r2SCAN on r2SCAN+rVV10 geometries gives reacted HfBr4 (split into Br3Hf (on N) and Br (on Si)) on amorphous Si3N4 surface with 4.3 NH2 and 4.3 NH groups per nm² (θ = 0.86 nm⁻²) (remark: one small patch, and a learned potential made the glass; the surface is metastable, as it has a lower form; other products may be lower) a change in the vacuum energy level from the adsorbate-free to the adsorbate-covered surface of 1.63 eV.
LAK on r2SCAN geometries gives an H atom (neighbours In at 1.93 Å (which has 5 O), In at 1.97 Å (5 O); nearest O at 2.66 and 2.67 Å) at an O vacancy holding one H (charge +1; as H on metal; the missing O was bonded to 2 In and 2 Ga; nearest metals Ga at 2.1 Å, In at 2.2 Å, In at 2.2 Å, Ga at 2.4 Å and In at 3.5 Å) in amorphous In-Ga-Zn oxide (In:Ga:Zn = 3:2:1) (remark: such values missed their lab check, which had only other elements; a learned potential made the glass; the sign means little, as η is near 1) a C_Q (e²qQ/h) of ²H of 0.032 MHz and an asymmetry ηQ of the quadrupole coupling tensor of 0.90.